Simulation summary

PBEsol predicts that orthorhombic Al₂Cu₂Hf₂IrPt [Fmm2] has a density of states within about 0.4 eV of the Fermi energy of 0.479 states/eV per atom and a relative energy vs. P4̄m2 ordering of 83.48 meV per atom.
EV93 predicts that orthorhombic Pt₅Ni₇ intermetallic [C222] has a density of states within about 0.4 eV of the Fermi energy of 1.318 states/eV per atom, a spin polarization around the Fermi energy of -58.41 % and a max. atomic spin moment ms of 0.827 μB.
N12 gives orthorhombic cobalt silicide (CoSi₂) [Pnnm] (remark: doubtful: it relaxed to a cell whose proportions differ from the given one's by over 8%) a density of states within about 0.4 eV of the Fermi energy of 0.504 states/eV per atom.
HISS gives monoclinic Au₈Zn₂Al intermetallic [C2/m] a density of states within about 0.4 eV of the Fermi energy of 0.223 states/eV per atom.
r2SCAN gives orthorhombic As₃B₆InN₄ [Imm2] ((010)-plane biaxial strain: -2.4%, cell clamped out of plane) a density of states within about 0.4 eV of the Fermi energy of 0.058 states/eV per atom, a ΔE vs. the undeformed cell of 20.46 meV per atom and an average of the two in-plane principal stresses (tension taken as positive) of -13.58 GPa.
r2SCAN predicts that Fe2Pd9Bi [I4/mmm] (remark: not the ground state) has a density of states within about 0.4 eV of the Fermi energy of 0.636 states/eV per atom, a spin polarization around the Fermi energy of -41.06 % and a max. atomic spin moment ms of 3.638 μB.
PBEsol predicts that NbRu3O8 [C2/m] (at 5 GPa) has a density of states within about 0.4 eV of the Fermi energy of 0.692 states/eV per atom.
PBEsol gives tetragonal Ca₅Pt₂Sn intermetallic [I4/mcm] (at the lattice parameters of Sr₅Pt₂Sn) a density of states within about 0.4 eV of the Fermi energy of 0.505 states/eV per atom, a VRH shear modulus G of 13.41 GPa, a Young's modulus E in the Hill approximation of 32.63 GPa, an elastic stiffness coefficient c11 of 35.42 GPa, an elastic stiffness coefficient c12 of 17.91 GPa and an elastic stiffness coefficient c13 of 9.15 GPa.
PBEsol predicts that tetragonal VNb₂Mn₃ intermetallic [I4/mmm] has a density of states within about 0.4 eV of the Fermi energy of 0.545 states/eV per atom.
HSE06 gives orthorhombic lanthanum cerium iron germanide (LaCe₂Fe₃Ge₉) [Fmm2] (+1% (001) biaxial strain) a density of states within about 0.4 eV of the Fermi energy of 0.449 states/eV per atom.
PBEsol gives orthorhombic strontium iron rhodium arsenide (SrFeRhAs₂) [F222] (F222-ordered) (remark: doubtful: it relaxed to a cell whose proportions differ from the given one's by over 8%) a density of states within about 0.4 eV of the Fermi energy of 0.523 states/eV per atom and a relative energy vs. I4̄m2 ordering of -26.68 meV per atom.
HSE06+D3(BJ) gives monoclinic S₇Sn₃TeTi [Pm] a density of states within about 0.4 eV of the Fermi energy of 0.092 states/eV per atom.
SOGGA gives triclinic C₁₀H₁₂Cl₂AgN₄O₂ [P1̄] (at a pressure of 3 GPa) (remark: doubtful: the average over energy may be far from the value at the Fermi level itself, and can even change the other way) a density of states within about 0.4 eV of the Fermi energy of 0.087 states/eV per atom.
PBEsol predicts that triclinic C₁₂H₁₆Cl₂AuN₄O₂ [P1̄] (remark: doubtful: a missing or small moment may come from starting with too little spin, or none) has a density of states within about 0.4 eV of the Fermi energy of 0.074 states/eV per atom.
TM gives CoPt6Al [P4/mmm] a density of states within about 0.4 eV of the Fermi energy of 0.871 states/eV per atom and a max. atomic spin moment ms of 2.165 μB.
r2SCAN predicts that orthorhombic yttrium nickel sulfide (YNiS₃) [Pnma] (-1% (001) biaxial strain) has a density of states within about 0.4 eV of the Fermi energy of 0.421 states/eV per atom.